Simulation summary

Task: estimate the PBE0-D3(BJ)/SMD//B3LYP-D4 result for Si–O bond hydrolysis of the low-k SiCOH model cluster Si(CH3)3-OSiH3 in liquid water (3 further explicit waters, in pure water, direct path with no adduct) (remark: this method missed its lab check; the change with temperature is unreliable).
Answer: log10 of the Eyring rate per bond in s⁻¹ (80 °C, in pure water) -10.2 and log10 of the Eyring rate per bond in s⁻¹ (160 °C, in pure water) -7.5